DFT results

Q: What does DFT-r2SCAN give for GdMoO$_{4}$Br (space group P$\bar{1}$)?
A: The d ln M/d ln V is 0.01 and the bulk modulus B is 53.8 GPa.

Task: estimate the r2SCAN + spin-orbit coupling result for Tl$_{2}$BeGeTe$_{4}$ (space group I$\bar{4}$2m).
Answer: VB spin splitting 2 meV and conduction-band spin splitting 15 meV

Task: estimate the DFT-r2SCAN result for Zr$_{6}$Tl$_{2}$H (space group Fm$\bar{3}$m).
Answer: ω$_{p}$ 3.06 eV, root-mean-square Fermi velocity 3.86 ×10⁵ m/s and product of resistivity and mean free path 21.6 ×10⁻¹⁶ Ω m²

Q: What does DFT-r2SCAN give for Ba$_{3}$Rh$_{4}$Ge$_{4}$ (space group I$\bar{4}$3m)?
A: The average Ba Bader charge is 1.21 e, the average Rh Bader charge is -0.66 e and the average Ge Bader charge is -0.25 e.

Task: estimate the DFT-r2SCAN result for barium metagermanate (space group P$\bar{1}$).
Answer: single-crystal elastic constant C24 1.8 GPa, single-crystal elastic constant C25 -0.3 GPa, single-crystal elastic constant C26 -11.6 GPa, single-crystal elastic constant C34 11.1 GPa, single-crystal elastic constant C35 10.7 GPa and single-crystal elastic constant C36 -2.9 GPa

Q: What does r2SCAN+rVV10 give for NH$_{3}$SO$_{3}$ (space group Pbca)?
A: The conduction-band effective mass is 0.54 m_0.

Q: What does DFT-r2SCAN give for CaLa2Rh2 (space group P4/mbm)?
A: The V/N is 25.3 Å3/atom.

Q: What does r2SCAN + spin-orbit coupling give for Pa$_{2}$O$_{2}$Se$_{2}$S (space group R$\bar{3}$m)?
A: The VB spin splitting is 0.00 meV, the valence-band spin-splitting coefficient α is 0.00 eV Å, the conduction-band spin splitting is 0.00 meV and the spin-splitting coefficient α for conduction electrons is 0.00 eV Å.

Q: What does DFT-r2SCAN give for Pd$_{5}$ZnSb (space group P4/mmm)?
A: The optical absorption per unit volume of a small spherical particle in water between 400 and 700 nm is 17 μm²/μm³ and the optical absorption per unit volume of a small spherical particle in water between 700 and 1350 nm is 4.0 μm²/μm³.

Task: estimate the r2SCAN+rVV10 result for C10H16N6NiO6 (space group P21/c).
Answer: average Bader volume of Ni 9.0 Å^3, average Bader volume of C 8.4 Å^3, average Bader volume of O 14.7 Å^3, average Bader volume of N 15.5 Å^3 and average Bader volume of H 5.3 Å^3

Task: estimate the DFT-r2SCAN result for Sr$_{2}$MgRh$_{3}$Zn$_{4}$ (space group P$\bar{4}$m2).
Answer: maximum ρλ over the transport axes 28.0 ×10⁻¹⁶ Ω m²

Q: What does DFT-r2SCAN give for BaCu4P10 (space group R3m)?
A: The G-modulus is 47.4 GPa, the Young's modulus of elasticity is 119 GPa, the Poisson ratio (ν) is 0.26, the ρ$_{calc}$ is 4.08 g cm⁻³, the bulk modulus B is 82.3 GPa and the universal elastic anisotropy index is 0.77.